Computed values

Pd15AgSn4 [P4/mmm]; DFT (PBEsol); density of states within about 0.4 eV of the Fermi level 0.640 states/eV per atom; shear modulus (Hill average) 52.17 GPa; Young's modulus (Hill average) 142.6 GPa; elastic constant C11 217.1 GPa; elastic constant C12 160.2 GPa; elastic constant C13 157.1 GPa
BaFePtO6 [P-31c], spins ferromagnetic; DFT (LDA); density of states within about 0.4 eV of the Fermi level 0.524 states/eV per atom; spin polarisation near the Fermi level 22.24 %; largest spin moment on one atom 1.864 μB
Ni12AlAs3 [P4/mmm]; WC; density of states within about 0.4 eV of the Fermi level 0.778 states/eV per atom
Ta3HfO8 [P2/c]; hybrid DFT (HSE06) (remark: doubtful: the cells may differ in a second way, such as a distortion that only some of them made, so their differences needn't come from the stated change); density of states within about 0.4 eV of the Fermi level 0.360 states/eV per atom
tetrataenite (NiFe); DFT (r2SCAN) (remark: not the ground state); density of states within about 0.4 eV of the Fermi level 0.924 states/eV per atom; spin polarisation near the Fermi level 10.40 %; largest spin moment on one atom 3.051 μB [measured: Fe0.5Ni0.5 (alloy, Fm-3m): ordered moment = 2.54 μB (single crystal, for Fe, 300 K, disordered, neutron scattering)]
AgAuCu4 [C2/m], -0.5% uniaxial strain along [010]; DFT (PBEsol); density of states within about 0.4 eV of the Fermi level 0.282 states/eV per atom; energy relative to the unstrained cell 0.032 meV/atom; uniaxial stress, positive in tension -0.313 GPa
ReSnTeS2Se [Cm]; OFR2; density of states within about 0.4 eV of the Fermi level 0.407 states/eV per atom
Ni6CuAgGa4 [I4/mmm], +3% biaxial strain in the (100) plane; r2SCAN+rVV10; density of states within about 0.4 eV of the Fermi level 0.493 states/eV per atom
Mn2Pd3 [I4/mmm], spins 120° spiral; DFT (LDA); density of states within about 0.4 eV of the Fermi level 0.561 states/eV per atom; largest spin moment on one atom 3.667 μB; energy relative to the parallel start -76.34 meV per Mn atom [measured: Mn2Pd3 (phase not stated): ordered moment = 4.1 μB (for Mn, neutron diffraction)]
TiIrO4 [Cmmm]; DFT (PBEsol); density of states within about 0.4 eV of the Fermi level 0.374 states/eV per atom; energy relative to the I41md order -5.512 meV/atom
HfTiTa2Si8 [P2], +6.75% shear strain between [001] and [010]; LAK; density of states within about 0.4 eV of the Fermi level 0.247 states/eV per atom
Sn3Ti2Se7Te3 [P3m1]; r2SCAN+rVV10; density of states within about 0.4 eV of the Fermi level 0.324 states/eV per atom
Ta4Pd4AgAu3 [C2]; DFT (PBEsol); density of states within about 0.4 eV of the Fermi level 0.474 states/eV per atom
CrGa12 [Im-3]; DFT (LDA); density of states within about 0.4 eV of the Fermi level 0.393 states/eV per atom
VSeTe [P-3m1], on the lattice of MoSeTe; r2SCAN+D3(BJ); density of states within about 0.4 eV of the Fermi level 0.344 states/eV per atom; spin polarisation near the Fermi level 2.39 %; largest spin moment on one atom 1.201 μB
ZnHg3P8 [C2/m], +1.5% biaxial strain in the (100) plane, other dimensions held; r2SCAN+D3(BJ) (remark: doubtful: a control may not isolate what it is meant to, or may not be quite as described); density of states within about 0.4 eV of the Fermi level 0.160 states/eV per atom; energy relative to the unstrained cell 3.343 meV/atom; mean in-plane stress, positive in tension 1.767 GPa